DFT results

We ran r2SCAN+U+rVV10 on I<sub>6</sub>MnRb<sub>2</sub> [Fm-3m] and found that its mean Bader atomic volume of rubidium is 29.9 Å^3, its mean Bader atomic volume of manganese is 11.9 Å^3 and its mean Bader atomic volume of iodine is 46.3 Å^3.
We ran r2SCAN meta-GGA on Al<sub>3</sub>CuHf<sub>2</sub> [R-3m] and found that its spontaneous magnetization is 0.073 T and its degree of spin polarisation at the Fermi energy is -17 %.
When CoCrTe6 [R-3] is calculated with r2SCAN meta-GGA, the magnitude of the spin contribution to the chromium magnetic moment in the presence of SOC is 3.18 Bohr magnetons.
When Mg4TiAu5 [Pmmm] is calculated with r2SCAN meta-GGA, the ⟨q<sub>Bader</sub>⟩(Mg) is 1.62 e, the ⟨q<sub>Bader</sub>⟩(Ti) is 1.44 e and the ⟨q<sub>Bader</sub>⟩(Au) is -1.58 e.